Computed values

| compound | space group | system | functional | remark | result | expt. |
|---|---|---|---|---|---|---|
| ordered Sn0.5Si0.5N | No. 46 | - | PET-OMat-S+D3(BJ) (machine-learned potential) | - | volume 12.6 Å³ per atom | - |
| ordered Mg0.5Zn0.5Se | No. 1 | - | r2SCAN meta-GGA | - | computed band-gap energy 2.44 eV | - |
| Co4CuSn5 | P4/mmm | - | MS-PBEl | - | net magnetization 0.35 Bohr magnetons per atom | - |
| Cd7SSe4Te2 | No. 166 | - | r2SCAN meta-GGA | - | volume 24.1 Å³ per atom | - |
| Re3W2S6Se4 | No. 8 | external pressure of 4 GPa | r²SCAN+D3(BJ) | - | volume 17.6 Å³ per atom | - |
| Al3Zr2 | No. 63 | - | r²SCAN+rVV10 | - | volume 18.6 Å³ per atom | - |
| Pd9FeTi2 | No. 123 | - | PET-OMat-S (machine-learned potential) | without LO-TO splitting | highest-frequency Γ mode without LO–TO splitting 226 cm-1 | - |
| Ag3Ti3Hf3Hg2Mg | No. 35 | +1% strain applied along the [010] axis | optPBE-vdW | - | computed band-gap energy 0.00 eV | - |
| NiPt2Mg | No. 123 | antiferromagnetic order between adjacent (001) planes | DFT (PBEsol) | - | volume 13.9 Å³ per atom | - |
| spinel TiS2 | - | - | r2SCAN meta-GGA | - | unit-cell edge length a 9.809 Å; density 3.152 g cm⁻³; average distance from each atom to its closest neighbor 2.428 Å; minimum distance from S to its nearest neighbors 2.428 Å; longest center-to-vertex distance in the S coordination polyhedron 2.428 Å | TiS2 (hexagonal, P-3m1): density = 3.22 g/cm³ |
| HgAu2GeS4 | No. 31 | - | HSE06 hybrid DFT | - | computed band-gap energy 1.70 eV | - |
| MnNiSi | P63/mmc | - | r2SCAN meta-GGA | doubtful | volume 12.0 Å³ per atom | - |
| In3AsSb2 | No. 164 | -0.8% strain applied along the [0001] axis | HSE06 hybrid DFT | - | computed band-gap energy 0.00 eV | - |
| ordered In0.5Al1.5NP | No. 35 | - | DFT (PBEsol) | - | density of states within about 0.2 eV of the Fermi energy 0.105 states/eV per atom | - |
| Sn3NbS5Se3 | No. 8 | - | DFT (PBEsol) | - | formation energy per atom -0.49 eV per atom | - |
| ordered Mg0.5Cd0.25Zn0.25Te | No. 8 | -1.5% strain applied along the [001] axis | GW (G₀W₀@PBEsol) | - | computed minimum direct band gap 2.270 eV | - |
| Li2SrCrO4 | I-42m | - | AM05+U | - | net magnetization 0.25 Bohr magnetons per atom | - |
| Al2Mg3Se6 | No. 146 | - | HSE06 hybrid DFT | - | bulk modulus 35 GPa | - |
| AgPd2Mo | No. 123 | external pressure of 16 GPa | HSEsol | - | net magnetization 0.79 Bohr magnetons per atom | - |
| In2Mo2C | No. 194 | - | r2SCAN meta-GGA | - | unit-cell edge length a 3.156 Å; c 19.32 Å; density 8.644 g cm⁻³; average distance from each atom to its closest neighbor 2.410 Å; minimum distance from In to its nearest neighbors 2.822 Å; longest center-to-vertex distance in the In coordination polyhedron 3.156 Å | - |
| Mg2PN3 | Cmc21 | -2.4% biaxial strain in the (100) plane | SCAN | - | effective mass of electrons 0.42 m_e | - |
| PtMn5 | No. 65 | - | r2SCAN meta-GGA | - | volume 14.6 Å³ per atom | - |
| CoTaGe2 | No. 129 | - | r2SCAN meta-GGA | - | density of states within about 0.2 eV of the Fermi energy 0.444 states/eV per atom; VRH shear modulus G 105.0 GPa; aggregate Young's modulus Y (VRH) 263.7 GPa; elastic constant C11 296.1 GPa; elastic constant C12 135.0 GPa; elastic constant C13 123.1 GPa | - |
| Ni4MoTi3 | No. 166 | - | MACE-MPA-0 (machine-learned potential) | - | bulk modulus 162 GPa | - |